Calculated properties

compound	space group	case	theory	remark	result
(100) AlGaN2 surface	No. 31	film thickness 4.7 Å	LDA	-	IP 5.8 eV
(001) SnCu2Ag surface	No. 63	film thickness 6.6 Å	LDA	doubtful: it includes the strain energy of another functional's geometry	specific surface energy 1.1 J/m²